Calculated properties

Calculations on Ag₆InAu (space group No. 25) with SG4 (remark: doubtful: it includes the strain energy of another functional's geometry) yield a formation energy referenced to the Pmmn phases of Ag₃In and Ag₃Au of -2.934 meV atom⁻¹.